DFT results

r2SCAN predicts that VCu (P4/mmm) has an enthalpy of formation of 0.12 eV atom⁻¹.

r2SCAN predicts that HfZrTiMnAl3 (P3m1) (remark: doubtful) has an enthalpy of formation of -0.37 eV atom⁻¹.

PBEsol predicts that TaW5Mo2 (I4/mmm, tetragonal) has an enthalpy of formation of -0.05 eV atom⁻¹.

GAM predicts that ScCu4Sn (F-43m) has an enthalpy of formation of -0.21 eV atom⁻¹.

PBEsol predicts that Ta5MoPt2 (P-4m2, tetragonal) has an enthalpy of formation of -0.39 eV atom⁻¹.

r2SCAN+D4 gives RbK2Cu3As2 (R-3m, rhombohedral) an enthalpy of formation of -0.35 eV atom⁻¹.

rVV10 gives ReSSe (P3m1) an enthalpy of formation of -0.19 eV atom⁻¹.

LDA gives Pb3Cl3I2Br (R3) an enthalpy of formation of -1.14 eV atom⁻¹.

r2SCAN gives double perovskite Ca2LaTaO6 an enthalpy of formation of -3.38 eV atom⁻¹.

WC gives Sn8CSi (I-4) (remark: doubtful: it includes the strain energy of another functional's geometry) an enthalpy of formation of 0.25 eV atom⁻¹.

PBEsol gives MgInAl (Imma, orthorhombic) an enthalpy of formation of 0.07 eV atom⁻¹.

LDA predicts that Zr2As (P4/nmm, tetragonal) has an enthalpy of formation of -1.00 eV atom⁻¹.

r2SCAN gives AlGa3SiO8 (Cm, monoclinic) an enthalpy of formation of -2.48 eV atom⁻¹.

PBEsol predicts that In2GaSbAs2 (I-4m2, tetragonal) has an enthalpy of formation of -0.14 eV atom⁻¹.

PET-OMAD-S (machine-learned potential) gives RbNaPdC2 (P3m1, trigonal) an enthalpy of formation of 0.14 eV atom⁻¹.

PET-OMat-S (machine-learned potential) predicts that Mg2ScZn (P4mm, tetragonal) has an enthalpy of formation of -0.15 eV atom⁻¹.

r2SCAN+D3(BJ)-ATM gives La3BiSe3 (C2/m) an enthalpy of formation of -1.94 eV atom⁻¹.

PET-OMAD-S (machine-learned potential) predicts that Ag4In (I4/m, tetragonal) has an enthalpy of formation of -0.05 eV atom⁻¹.

PBEsol predicts that TiNb2Al9 (Fmmm, orthorhombic) has an enthalpy of formation of -0.42 eV atom⁻¹.

PET-OMAD-S (machine-learned potential) gives Cd3Pt4Ga (I4/mmm, tetragonal) an enthalpy of formation of -0.38 eV atom⁻¹.

rVV10 predicts that ZrPt2S2Se4 (C2/m, monoclinic) has an enthalpy of formation of -0.73 eV atom⁻¹.

LDA gives InGa5BSb7 (R3m, rhombohedral) an enthalpy of formation of 0.03 eV atom⁻¹.

r2SCAN predicts that LiAlC2O6 (R-3, rhombohedral) has an enthalpy of formation of -2.14 eV atom⁻¹.

SevenNet-l3i5 (machine-learned potential) gives LaNaOS (P4/nmm, tetragonal) an enthalpy of formation of -2.33 eV atom⁻¹.